First-principles data

When V_O–H complex near the a-Hf0.5Zr0.5O2/a-SiO2 interface (z = 1.2 Å into amorphous Hf0.5Zr0.5O2, with z = 0 at interface 1) is calculated with hybrid DFT (HSE06) (remark: one site in one model; the passivant doesn't stay bonded at the defect), the net spin moment (charge state +3) is 0.00 μB, the length of the H atom's shortest bond, to O (charge state +3) is 0.968 Å and the intrinsic atomic orbital (IAO) charge of the H atom (charge state +3) is 0.40 e.